Calculated properties

orthorhombic Fe1 Ge1 Y1 (Cmcm); r2SCAN; crystallographic density D_x: 6.26 g/cc; E_coh per atom: 4.66 eV/atom; D(E_F): 0.445 per eV per atom
monoclinic O6 Tc1 Ti2 (C2/m); HSE06; calculated minimum direct band gap: 2.54 eV
CdTe (Pbca), (230) surface; r2SCAN+rVV10; surface energy σ: 0.35 J m⁻²
cubic Ag1 F6 Sc1 (Fm-3m); r2SCAN; mean atomic volume: 16.8 A^3/atom
cubic Co1 Ni1 Pd2 (Fm-3m); r2SCAN; mean atomic volume: 13.2 A^3/atom
Sn2VO5 (P21/c); r2SCAN+U+rVV10; mean atomic volume: 12.8 A^3/atom
TaRh6Sb (Pmma); r2SCAN; magnetic moment: 0.00 μB per atom
monoclinic B1 F3 O4 Te2 (Pc); HSE06+D3; mean atomic volume: 14.3 A^3/atom
rhombohedral B1 C3 N1 (R-3m); r2SCAN; magnetic moment: 0.00 μB per atom
monoclinic C4 N3 Zr8 (C2/m); r2SCAN; magnetic moment: 0.00 μB per atom
hexagonal Fe3 Nb2 Zn1 (P63/mmc); r2SCAN; magnetic moment: 0.00 μB per atom
monoclinic Ca1 Ga2 O5 Pt1 (P21/m); r2SCAN; magnetic moment: 0.00 μB per atom
monoclinic Fe2 O5 Zr1 (C2/c); r2SCAN; energy of the lowest non-altermagnetic order relative to the lowest altermagnetic order: -19.0 meV per magnetic atom
orthorhombic Al4 Cr1 Mo1 (Pmmm); r2SCAN; formation enthalpy: -0.13 eV/atom
monoclinic Co2 Ni1 O6 Sn1 (Pc); r2SCAN+U+rVV10; magnetic moment: 0.00 μB per atom
InMoO (P-3); r2SCAN; mean atomic volume: 16.8 A^3/atom
triclinic Ge1 Se5 V2 (P-1); r2SCAN+rVV10; mean atomic volume: 21.7 A^3/atom
monoclinic Bi1 Mo1 O3 (P21/c); r2SCAN+rVV10; formation enthalpy: -1.72 eV/atom
Y2Cu2O5 (Pnma); r2SCAN+U; crystallographic density D_x: 5.16 g/cc; ΔE vs. competing phases: 49 meV atom⁻¹
LiZn2ScS4 (P3m1); r2SCAN+rVV10; magnetic moment: 0.00 μB per atom
monoclinic Ga1 Li2 Mn2 Te5 (Cc); r2SCAN; incompressibility: 30 GPa
cubic Cr1 Li7 N4 (P-43m), double counting: fixed, bands: r2scan, kelvin: 600; r2SCAN+DMFT at 600 K with a fixed double counting; share of the density of states projected onto magnetic ions at the poorer gap edge in dynamical mean-field theory (0 if there is no gap or a wide band sets it): 0.00 %
Fe2W3O12 (Pc); r2SCAN+U; energy gain of the lowest magnetic state found (collinear or noncollinear) over the trial's own order: 12.4 meV per magnetic atom; noncollinear stabilization energy with the crystal structure held fixed: 9.9 meV per magnetic atom; spin-spin angle θ_ij of the nearest noncollinear pair: 90 deg; noncollinear (NCL) energy gain ΔE vs. the lowest collinear (CL) state: 12.4 meV per magnetic atom; energy lowering from the most stable planar or collinear to a non-coplanar spin structure: 0.0 meV per magnetic atom; E_FM − E_min (minimum over collinear and non-collinear orders): 186 meV per magnetic atom
cubic H6 Ir1 Na1 Y1 (F-43m); r2SCAN; formation enthalpy: -0.55 eV/atom
monoclinic Cr4 Cu8 Ge7 O24 (P2/m); HSE06; calculated minimum direct band gap: 1.91 eV; crystallographic density D_x: 5.97 g/cc; ΔE vs. competing phases: 81 meV atom⁻¹
orthorhombic B2 C2 Mo3 Zr1 (Amm2); the RPA on formation and cohesion (on r2SCAN's orbitals) (remark: from hcp Zr); RPA energy of formation ΔE_f: -0.50 eV/atom
CrVO4 (P41); r2SCAN+U; modulus of rigidity (G): 77 GPa; Young's modulus E: 196 GPa
hexagonal Mg2 O8 Sn3 (P63mc); r2SCAN; crystallographic density D_x: 5.61 g/cc; ΔE vs. competing phases: 67 meV atom⁻¹; E_coh per atom: 4.91 eV/atom
Th14SbAs6O7N7 (P3); r2SCAN+rVV10; crystallographic density D_x: 9.55 g/cc; ΔE vs. competing phases: 29 meV atom⁻¹; E_coh per atom: 7.21 eV/atom
quaternary Heusler TaFeCoAl, double counting: fixed, bands: r2scan, kelvin: 600; r2SCAN+DMFT at 600 K with a fixed double counting; share of the density of states projected onto magnetic ions at the poorer gap edge in dynamical mean-field theory (0 if there is no gap or a wide band sets it): 0.00 %
cubic barium oxide (P-43m); r2SCAN; formation enthalpy: -2.51 eV/atom [measured: BaO (Fm-3m): formation enthalpy -553.5 kJ/mol]
monoclinic O2 Sn3 (P2/m); r2SCAN+rVV10; crystallographic density D_x: 7.13 g/cc; ΔE vs. competing phases: 87 meV atom⁻¹; E_coh per atom: 4.30 eV/atom; D(E_F): 0.19 per eV per atom